r2SCAN+rVV10 predicts that La8GeSb5 [I-4] has an average Bader volume per La atom of 25.5 Å3, an average Bader volume per Ge atom of 35.9 Å3 and an average Bader volume per Sb atom of 41.2 Å3.